1. Ca₄ZrIr (No. 129): DFT (PBEsol) volume 32.9 Å³ per atom
2. Fe₈Co₃Ga (No. 123): r2SCAN meta-GGA density 8.17 g/cm³, energy above competing phases 32 meV/atom, cohesive energy 4.66 eV/atom, states at Fermi level 0.35 per eV per atom